Within HSE06 ΔSCF on r²SCAN+rVV10 geometries, a C atom (bonded to 3 H and N; C-N 1.45 Å; one of 7 alike) of intact adsorbed Zr(NMe2)4 on bare monoclinic ZrO2(-111) (coverage 0.75 per nm²) (remark: its lab check passed, but had no case like this; at best metastable, as a reacted form is lower) is found to have a C 1s BE (vs. E_vac of the adsorbate-free surface, one-point calibration to experiment) of 290.46 eV.
The band of the N-C stretch of CH2 bonded to C and N (mixed with the rock of CH3 bonded to C; C-C stretch of CH3 bonded to C; the 3rd highest in wavenumber of 3 such; one mode per cell) at the reacting site before the step O-H* + O-Hf(NEtMe)3* → (O)2Hf(NEtMe)2* + HNEtMe (earlier: Hf(NEtMe)4 binds at O-H and loses NEtMe as HNEtMe) on amorphous SiO2 with 4.1 OH per nm² (1.5 nm² cell) was studied in rev-vdW-DF2 (remark: such values missed their lab check in r2SCAN+rVV10; one small patch, and a learned potential made the glass), where its harmonic frequency ω equals 862 cm^-1.
Within r²SCAN on HSE06 geometries, a defect pair of Y on the Hf site and Sr on the Hf site in HfO2 (space group Pca21) (charge 0, spin 1/2, about C1 symmetry, nucleus: Hf with 7 O at 2.02 to 2.25 Å, 4.39 Å from the atom with the most spin) (remark: a lower, rearranged state exists; the electron may be partly the host's own) is found to have an atomic spin population (Voronoi partitioning) of 0.001 electrons.
Si_Mo-V_Mo pair in MoSi2 (space group I4/mmm) was studied in r2SCAN (remark: this method missed its lab check on diffusion in compounds; a lower path may exist; may not be converged with the cell's size), where its Q⊥c (formation plus migration), stoichiometric crystal at 300 °C equals 10.42 eV and its defect formation energy plus migration barrier along the c axis, stoichiometric crystal at 300 °C equals 12.59 eV.
The band of the rock of CH3 bonded to C (mixed with the twist of CH2 bonded to C and Zn; wag of CH2 bonded to C and Zn; the lower in wavenumber of 2 such; 2 modes per cell) at the reacting site after the step O-SiMe3* + ZnEt2 → O-ZnEt* + SiMe3Et (earlier: SiMe3(NMe2) binds at O-H and loses NMe2 as HNMe2) on α-Al2O3(0001) (hydroxylated, bridging OH: 15.3 nm⁻²) (slab model with a cell area of 1.4 nm²) was studied in PBEsol (remark: not checked against measurements; another conformer than in r2SCAN+rVV10; the product may have lower forms), where its per-cell infrared absorption intensity for light polarized normal to the surface equals 1.4 km/mol.
An ordered monolayer of the carboxylic acid C13H10O2 (R-COOH → RCOO* + ½ H2, R = biphenyl-4-yl) on unmodified iridium (111) was studied in rev-vdW-DF2 (remark: this kind of calculation missed its lab check), where its coverage Γ of lowest E per molecule (tested at 3.93, 4.49 and 5.24) equals 4.49 molecules/nm².
Zr on Y's site next to Zr on Y's site in cubic Y2O3 (space group Ia-3) (charge -1, spin 1/2, on the Y site with 6 O at a mean 2.28 Å and the Y site with 6 O at a mean 2.28 Å, about C1 symmetry, nucleus: O with 4 Y at 2.24 to 2.34 Å, 4.05 Å from the atom with the most spin) was studied in HSE06, where its ¹⁷O hyperfine coupling (Axx + Ayy + Azz)/3 equals -9.82 MHz, its A_dip(¹⁷O) (A∥ = A_iso + 2A_dip) equals -2.25 MHz, its nuclear quadrupole coupling constant of ¹⁷O equals -0.78 MHz, its ηQ equals 0.86, its atomic spin population (Voronoi partitioning) equals 0.041 electrons and its s-projected spin magnetization within the atom's PAW sphere equals 0.001 electrons.
Within LC-ωPBE-D3(BJ)/SMD//B3LYP-D4, the aqueous cleavage of the Si-P bond of SiH2(OH)-PH2 (a cluster model of phosphorus-doped silicon) by water (helped by NH3) (1 M etchant, 3 more waters treated explicitly, associative channel) (remark: this method missed its lab check) is found to have a relative free energy of the product complex (PC) at 25 °C, with the sum of the isolated reactants set to zero of -54.9 kJ/mol.
A defect pair of a Mg vacancy and F on the O site in MgO (space group Fm-3m) (charge +1, spin 1, about Cs symmetry, nucleus: Mg with 6 O at 2.00 to 2.24 Å, 4.8 Å from the atom with the most spin) was studied in DD-PBE0 on HSE06 geometries (remark: HSE06, which gave the structure, may spread the hole too far), where its CQ(²⁵Mg) equals 6.01 MHz and its atomic spin population (Voronoi partitioning) equals 0.008 electrons.
Within RPBE//rev-vdW-DF2, the reaction AlCl* → Al* + Cl* on Al/Rh-terminated RhAl(110) precovered with 5.9 Cl per nm² (periodic surface cell of 1.01 square nanometres) (remark: this method puts whole depositions too far uphill; an adsorbed state may be short-lived) is found to have a reaction energy for separately adsorbed reactants and products of 1.77 eV.
A defect pair of a C self-interstitial and Ti on the Si site in 4H-SiC (4H polytype, charge -1, Cs symmetry, local vibrational mode: the 3rd highest of 3, mostly of atoms other than the defect's C, in a phonon gap) was studied in PBEsol at r²SCAN's lattice (remark: its lab check passed, but had no case like this), where its harmonic frequency ω equals 659 cm^-1.
Vacancy-mediated migration of Li in W2C (space group P-31m) (occupying the W lattice site, associated with a missing W atom) was studied in r2SCAN (remark: not checked against measurements; activation energies built on it missed their lab check), where its diffusion barrier along [001] equals 3.21 eV, its upper-bound activation energy for migration in three dimensions equals 3.26 eV and its energy of the highest solute–vacancy exchange transition state above the lowest-energy solute–vacancy pair equals 1.23 eV.
A defect pair of a Ga vacancy and S on the O site in β-Ga2O3 (on the 4-fold O-coordinated Ga site (mean Ga–O 1.84 Å) and the 4-fold Ga-coordinated O site (mean O–Ga 2.01 Å), magnetic moment 1 μB in the +2 charge state and 0 μB in the +1 state, metastable configuration for charges +2 and +1) was studied in HSE06 + one-dimensional multiphonon theory (remark: it has rearranged away from the named sites; one charge is never the lowest (negative U); the same atoms are lower as another defect; the host also self-traps holes; the repulsion is overstated; such values missed their lab check badly, and real capture can be far faster), where its direct non-radiative multiphonon capture cross-section for holes at 300 K, defect initially in charge state +1 equals 1.5e-21 cm², its direct non-radiative multiphonon capture cross-section for holes at 150 K, defect initially in charge state +1 equals 3.8e-23 cm², its direct non-radiative multiphonon capture cross-section for holes at 450 K, defect initially in charge state +1 equals 9.4e-21 cm², its nonradiative hole capture coefficient at 300 K, direct multiphonon emission, for a centre initially in charge state +1 equals 9.2e-15 cm³/s and its thermal activation energy of σp near 300 K, hole capture by the defect in charge state +1 equals 0.12 eV.
Within r2SCAN, the Si-terminated CoSi2(111)/Ru(0001) coincidence interface containing interstitial B (one impurity atom per 0.86 nm² at the lowest-energy interstitial site, commensurate at 7:13 surface unit cells, relative rotation 5.2°, Ru slab under 2% and 2% strain) (remark: not checked against measurements; an idealized interface, with no sites tried inside the Ru; it's nearly two separate defects in one place; it has slipped into the other material's first layer) is found to have a segregation energy from its most stable form, which pushes one Co off its site into an interstice, in bulk CoSi2 (negative if bound) of -1.12 eV.
The reaction Ge-H* + AlMe3 → Ge-AlMe2* + CH4 (ligand exchange on a hydrogen-ended surface) on Ge(111), with one H on each top Ge atom (1.25 nm² simulation cell) was studied in transition-state theory on ωB97M-V//r²SCAN+rVV10 (remark: not checked against measurements), where its log10 of the rate in s⁻¹ per unoccupied site for gas-phase reactant at 1 Torr crossing the barrier at 100 °C equals -9.8, its log10 of the rate in s⁻¹ per unoccupied site for gas-phase reactant at 1 Torr crossing the barrier at 200 °C equals -7.8, its log10 of the rate in s⁻¹ per unoccupied site for gas-phase reactant at 1 Torr crossing the barrier at 300 °C equals -6.4, its log10 of the rate in s⁻¹ per unoccupied site for gas-phase reactant at 1 Torr crossing the barrier at 400 °C equals -5.4, its log10 k_ads→TS (k in s⁻¹) at 100 °C equals -3.5 and its log10 k_ads→TS (k in s⁻¹) at 200 °C equals -0.3.
V_O + N near the interface of a-HfO2 on a-InGaZn4O7 (at a depth of 0.9 Å in amorphous InGaZn4O7 from interface 2) was studied in r2SCAN (remark: one site in one model; one charge is only metastable; the glass itself may hold the carrier; the defect moves or rebonds away from this site; includes a wider rearrangement of the stack; the same calculation in HSE06 missed its lab check), where its E(+4/+3) − EV, with EV of amorphous InGaZn4O7 equals 1.37 eV.
One Ne atom in LaAlO3 in non-crystalline form (most favorable site in one cell, center to nearest glass atom 2.54 Å before insertion, shortest contact after insertion 2.65 Å for Ne–O) was studied in rev-vdW-DF2 on r²SCAN+rVV10 geometries (remark: not checked against measurements; a learned potential made the glass), where its solution energy (relative to the free gas, negative if bound) equals 0.27 eV.
The reaction Ta-O + HBr → Ta-Br + H-O of one molecule with one Ta-O bond in Ta2O5 in non-crystalline form (search over bonds of this kind, lowest result) was studied in PBE0-D3(BJ) on r²SCAN+rVV10 geometries (remark: barely checked against measurements; a learned potential made the glass; probably about 0.2 eV too low, to judge by coupled cluster on molecules; the search is unsure in glasses with a metal; the molecule may have easier ways to react; the attacked bond doesn't fully break), where its transition-state energy relative to the gas-phase molecule and pristine glass equals 0.62 eV.
A defect pair of a N vacancy and Be on the B site in zinc-blende BN (charge state +2) was studied in r2SCAN (remark: such values missed their lab check), where its initial-state N 1s core-level shift (CLS) in binding energy vs. pristine bulk, mean over 3 atoms 1.9 Å from the defect centre equals 0.25 eV, its initial-state N 1s core-level shift (CLS) in binding energy vs. pristine bulk, mean over 3 atoms 2.7 Å from the defect centre equals 1.67 eV and its initial-state N 1s core-level shift (CLS) in binding energy vs. pristine bulk, mean over 3 atoms 3.3 Å from the defect centre equals 1.78 eV.
an individual platinum atom adsorbed on the (111) surface of rhodium under an equibiaxial compressive strain of 1.5% was studied in r²SCAN+rVV10 (remark: this method missed its lab check on metal adatoms; the slab's magnetism may be an artefact), where its energy of adsorption from the free atom (negative for stable adsorption) equals -4.955 eV.
the aqueous oxidation of the Si-H bond of Si(GeH3)3-H (a cluster model of SiGe) by H2O2 with HCl (3 further explicit waters, etchant at 1 mol/L, its parts already together, one-step oxidation) was studied in LC-ωPBE-D3(BJ)/SMD//B3LYP-D4 (remark: this method missed its lab check), where its reactant-complex free energy at 25 °C, referenced to the free reactants equals 21.8 kJ/mol, its transition-state Gibbs free energy relative to separated reactants, Si-O and H-O formation, Si-H and O-O cleavage and H transfer at 25 °C equals 158.0 kJ/mol and its relative free energy of the product complex (PC) at 25 °C, with the sum of the isolated reactants set to zero equals -397.0 kJ/mol.
Within PBEsol ΔSCF on r²SCAN+rVV10 geometries, a Mg atom (in C5H5Mg; bonded to 2 C, and to 3 N and Si of the surface) of reacted MgCp2 (split into C5H5Mg (on N and Si) and C5H5 (on Si)) on clean β-Si3N4(0001) surface (surface coverage 0.67 nm⁻²) (remark: its lab check passed, but had no case like this; the surface is metastable, as it has a lower form; its calibration, in a metal, may not carry over; other products may be lower) is found to have a Mg 2p3/2 BE (vs. E_vac of the adsorbate-free surface, one-point calibration to experiment) of 55.95 eV.
Within PBEsol on r²SCAN+rVV10 geometries, (0001)-oriented wurtzite Al0.67Sc0.33N between shorted (110)-oriented molybdenum electrodes (8 cation planes thick, ordered alloy with zigzag chains of the rarer cation, bcc Mo strained to fit the film, abrupt single-domain model, with Hf in place of all the outermost cations at its top interface, at the bottom electrode) (remark: the same calculation in r2SCAN+rVV10 missed its lab check; includes any change in the interface's bonding) is found to have a change in electron Schottky barrier height on polarization reversal (P away from minus toward the electrode) of -0.51 eV.
A defect pair of O on the N site and Mn on the Ga site in alpha-GaN (charge +1, spin 2, about Cs symmetry, nucleus: Ga with 4 N at 1.94 to 1.98 Å, 3.13 Å from the atom with the most spin, mean of 2 alike) was studied in HSE06 (remark: the isotropic part lacks core polarization), where its principal value of A(⁶⁹Ga) closest to zero equals 8.16 MHz, its ⁶⁹Ga principal hyperfine coupling constant (second largest in magnitude) equals 8.46 MHz and its ⁶⁹Ga principal hyperfine coupling constant (largest in magnitude) equals 10.2 MHz.